silver [Fm-3m], Cr_Ag at the (111) CTB by r2SCAN (remark: this method missed its lab check) => change in fault energy per 1% of sites, estimated for a dilute random solid solution 0.2 mJ/m²